When the (20-25) surface of La2Pt3Si (space group R-3m, No. 166) (slab: large) is calculated with RPBE, the ΔE_ads(CO) at the RPBE level is -1.701 eV. We ran BEEF-vdW against the same mixture relaxed again on La2NiSb2 (space group P6_3/mmc, No. 194) (compare: mixture) and found that its BEEF-vdW decomposition energy ΔEd (compound minus competing-phase mixture) is -7 meV atom⁻¹. We ran r2SCAN on CaPd6BAs (space group F-43m, No. 216) and found that its total magnetic moment per atom is 0.00 μB/atom. When Cu4ZnAl5 (space group P-3m1) is calculated with r2SCAN, the E_form is -0.20 eV per atom. When the (111) surface of HfNbSi (space group P4/nmm, No. 129) is calculated with r2SCAN, the surface energy γ is 2.16 J/m². When RuAsTe (space group P2_1/c, No. 14) is calculated with r2SCAN, the B0 is 131 GPa. We ran r2SCAN on a neutral missing O atom in AgAlO2 (space group P6_3/mmc, No. 194) (at the O-rich extreme) and found that its formation energy E_f is 5.04 eV. When TbFe6Sn6 (space group Cmcm, No. 63) is calculated with r2SCAN, the ρ_calc is 8.80 g/cc, the energy relative to competing phases is 70 meV atom⁻¹ and the Fermi-level density of states is 0.36 per eV per atom. When CaGeN2 (space group R-3m, No. 166) is calculated with r2SCAN, the ρ_calc is 5.21 g/cc, the energy relative to competing phases is 317 meV atom⁻¹ and the E_coh per atom is 4.38 eV per atom. When AgZn2AlSe4 (space group I-4, No. 82) is calculated with HSE06, the calculated band gap is 2.09 eV. When Ag5SiO4 (space group Pnnm, No. 58) is calculated with HSEsol, the total magnetic moment per atom is 0.00 μB/atom. We ran HSE06+D3 on Tm2S3 (space group Pnma, No. 62) and found that its E_form is -2.44 eV per atom. When LuGaO3 (space group P6_3cm, No. 185) is calculated with r2SCAN, the volume per atom is 11.9 Å3/atom. When the (120) surface of Cd2SeS (space group Pna2_1, No. 33) is calculated with r2SCAN, the VBM depth below vacuum is 6.06 eV. We ran r2SCAN on an interstitial Ga atom in Fe4Pt (space group I4/m, No. 87) (remark: with the framework broken) and found that its binding energy for single-Ga insertion is -4.16 eV. We ran PBEsol on Y5S4 (space group I4/m, No. 87) and found that its ρ_calc is 4.78 g/cc, its energy relative to competing phases is 14 meV atom⁻¹ and its Fermi-level density of states is 0.52 per eV per atom.